With r2SCAN, we obtain for an O atom (bonded to 1 In and 3 Zn; 3.30 Å from the defect) at interstitial H (charge -1; as a hydroxyl; nearest metals Ga at 2.4 Å, Zn at 2.6 Å, In at 2.8 Å, Ga at 3.1 Å and Zn at 3.3 Å) in InGaZnO<sub>4</sub> in the amorphous phase (remark: not checked against measurements; a learned potential made the glass; metals trap two of the electrons, and in HSE06 such forms are almost never as stable as charge +1; includes a lasting rearrangement of the glass; without the cell's charged background, about 0.2 eV higher per unit of positive charge; with the core hole its sign may differ) an O 1s BE shift (initial state only) vs. mean O BE of the defect-free film of -0.04 eV and an O 1s BE shift (initial state only, same atom, defective minus pristine) of 0.03 eV. Calculations on an In atom (neighbours O at 2.13, 2.17, 2.28, 2.29 and 2.30 Å; nearest metal Ga at 3.08 Å; 1.85 Å from the defect) with the most spin in its sphere at an O vacancy (charge +1; the missing O was bonded to 2 In and 2 Zn; nearest metals In at 1.9 Å, In at 2.3 Å, Zn at 2.3 Å, Zn at 2.4 Å and Zn at 3.4 Å) in amorphous phase of In-Ga-Zn-O with 1:3:2 cation stoichiometry with LAK on r²SCAN geometries (remark: not checked against measurements; a learned potential made the glass; the isotropic part lacks core polarization; this form is never the stable one in HSE06) yield an A<sub>iso</sub>(¹¹⁵In) of 3663 MHz, a ¹¹⁵In hyperfine coupling tensor principal component (smallest in magnitude) of 3598 MHz, a middle eigenvalue of the In-115 hyperfine matrix (ordered by magnitude) of 3600 MHz and a ¹¹⁵In A-tensor principal value (largest by absolute value) of 3792 MHz. With transition-state theory on r²SCAN-D4//PBE0-D3(BJ) with Lindemann falloff, we obtain for the gas-phase reaction Al(N(CH3)2)2(CH3O) → AlH(N(CH3)2)(CH3O) + CH3NCH2 (remark: the same calculation in ωB97M-V missed its lab check on main-group rates; the saddle lies below the separated products) a log₁₀ of the unimolecular rate constant k<sub>uni</sub> (s⁻¹) at 300 °C in 100 Pa of N<sub>2</sub> of -1.7. With r²SCAN+rVV10//rev-vdW-DF2, we obtain for the reaction RuH2(PF3)4(g) + SiCl4(g) + H2(g) → RuSi(s) + 4 PF3(g) + 4 HCl(g) (remark: this method missed its lab check, putting depositions too far uphill) a ΔE<sub>rxn</sub> (electronic) of 5.01 eV, a reaction free energy ΔG(T = 200 °C, p<sub>i</sub> = 1 bar for each gas) of 1.04 eV, a reaction free energy ΔG(T = 300 °C, p<sub>i</sub> = 1 bar for each gas) of 0.28 eV and a reaction free energy ΔG(T = 400 °C, p<sub>i</sub> = 1 bar for each gas) of -0.47 eV. With r2SCAN, we obtain for BaAs<sub>3</sub> [C2/m] (structure relaxed with r2SCAN, axes chosen so that a > b > c) (remark: without dispersion, so weakly bound layers or chains may lie too far apart; its Fermi surface is small, so slight doping could change this greatly; it has a gap, or nearly one, in some functional, so may be no metal) a constant-mean-free-path ρλ (harmonic mean over the three principal axes) of 410 ×10⁻¹⁶ Ω m². With r²SCAN+rVV10 + transition-state theory with a kT/h prefactor, we obtain for an O vacancy near the interface of amorphous Al2O3 on SnO(001) (2.7 Å into the SnO from interface 1, total charge +1, reaction: H in the O vacancy → the vacancy + H on a nearby anion) (remark: one path at one site in one model; not checked against measurements) a log10 k<sub>f</sub> (k<sub>f</sub> in s⁻¹, ZPE-corrected) at 125 °C of -7.0, a log10 k<sub>f</sub> (k<sub>f</sub> in s⁻¹, ZPE-corrected) at 400 °C of 1.3, a log10 k<sub>r</sub> (s⁻¹, ZPE-corrected, T = 125 °C) of 9.2 and a log10 k<sub>r</sub> (s⁻¹, ZPE-corrected, T = 400 °C) of 11.0. Calculations on HfNiGa [P-62m] (r2SCAN structure) with HSE06 + Boltzmann transport with a constant mean free path (remark: the same calculation in r2SCAN missed its lab check; may not be converged; so anisotropic that a polycrystal's value can lie far from the mean; numerically unsure, as it hardly conducts in one direction) yield an apparent charge-carrier density from the modulus of the mean Hall constant at 295 K of 2.31 ×10²² cm⁻³. Calculations on an N atom (in C5H9N2, which has no bond to the surface; bonded to 3 C; one of 2 alike) of reacted 1,3-dimethylimidazol-2-ylidene (turned into C5H9N2 (with H from the slab, with no bond to the surface)) on OH/4H-SiC(0001) (1 OH on every top-layer Si) (areal coverage of 1.02 per square nanometer) with r²SCAN+rVV10 (remark: an idealized termination; other products may be lower) yield a min. N-C bond distance of 1.34 Å, a maximum bond distance r<sub>max</sub>(N–C) of 1.45 Å and a vertical distance above the highest heavy atom of the adsorbate-free surface of 2.9 Å. Calculations on Sn on Co's site at the basal ⟨a⟩ edge dislocation in Co [P63/mmc] (Burgers vector 1/3⟨11-20⟩, line along ⟨1-100⟩, glide plane (0001), one defect per 8.7 Å of line) with RPBE yield a Sn nearest-neighbour distance in bulk of 2.61 Å, a Löwdin partial charge of Sn in bulk material of -0.69 e and a Hirshfeld magnetic moment of Sn in the bulk of 0.11 μB. Calculations on the vacancy–B complex (Vac<sub>Ga</sub>–B<sub>Ga</sub>) in wurtzite gallium(III) nitride (net spin moment: 1 μB for charge +2, 0 μB for charge +1, metastable defect configuration for charge +1) with HSE06 (remark: the same atoms are lower as another defect; the spin is unsure; may be a broken-symmetry spin state) yield a (+2/+1) CTL above the VBM of 0.56 eV and a (+2/+1) CTL below the CBM of 2.65 eV. Calculations on the H-adatom–W-vacancy complex in a free-standing 2H-WSe<sub>2</sub> monolayer with r²SCAN+rVV10+SOC (remark: such values missed their lab check) yield a (−1/−2) CTL above the VBM of 1.64 eV, a (−1/−2) CTL below the CBM of -0.23 eV and a position of the -1/-2 defect transition level relative to E<sub>vac</sub> of -3.45 eV. Calculations on AlN(10-10), with one F on each top Al and one H on each top N, after replacing 2.2 N per nm² by 3 F each (simulation cell with a 0.93 nm² cross-section parallel to the surface) with RPBE//r²SCAN+rVV10 (remark: a rebuilt layer, which a real surface needn't reach) yield a change in vacuum level on surface modification, aligned to the potential in the slab interior of -0.10 eV. With HSE06, we obtain for an interstitial B atom (B<sub>i</sub>) in monoclinic hafnium dioxide [P2<sub>1</sub>/c] (charge +2, spin 1/2, about C1 symmetry, nucleus: O with 4 Hf at 2.11 to 2.26 Å, 3.01 Å from the atom with the most spin) (remark: this charge is never the stable one) a ¹⁷O principal hyperfine coupling constant (smallest in magnitude) of -9.37 MHz, a ¹⁷O HFC principal value A<sub>ii</sub> (second largest in magnitude) of -9.44 MHz, a ¹⁷O principal hyperfine coupling constant (largest in magnitude) of -29.4 MHz and a core-polarization contribution to the ¹⁷O isotropic hyperfine coupling constant of 5.18 MHz. Calculations on the amorphous phase of Mo<sub>54</sub>Si<sub>36</sub>C<sub>10</sub> (melt-quench model) with PBEsol (remark: a learned potential made the glass) yield a g(E<sub>F</sub>) of 0.57 states/(eV atom). With binary-encounter-Bethe (BEB) theory on Hartree-Fock orbitals with an ωB97M-V threshold, we obtain for gaseous TaCl4(OAc) (name: (acetato)tetrachlorotantalum) (remark: not checked against measurements; Hartree-Fock's electronic state may differ from DFT's) an electron collisional ionisation rate coefficient in a Maxwellian plasma with kT_e = 2 eV of 2.2e-16 m³/s, an electron collisional ionisation rate coefficient in a Maxwellian plasma with kT_e = 3 eV of 2.5e-15 m³/s, an electron collisional ionisation rate coefficient in a Maxwellian plasma with kT_e = 5 eV of 2.1e-14 m³/s and an electron collisional ionisation rate coefficient in a Maxwellian plasma with kT_e = 10 eV of 1.3e-13 m³/s. With HSE06 on r²SCAN geometries, we obtain for an O atom (bonded to 4 In; 3.80 Å from the defect) (the lower in coupling of 2 such) at interstitial H (charge -1; as a hydroxyl; nearest metals In at 2.9 Å, In at 2.9 Å, In at 2.9 Å, In at 3.0 Å and In at 3.0 Å) in amorphous In2O3 (remark: such values missed their lab check; a learned potential made the glass; it may ionize in a larger cell; metals trap two of the electrons, and in HSE06 such forms are almost never as stable as charge +1; includes a lasting rearrangement of the glass) a C_Q (e²qQ/h) of ¹⁷O of -2.35 MHz.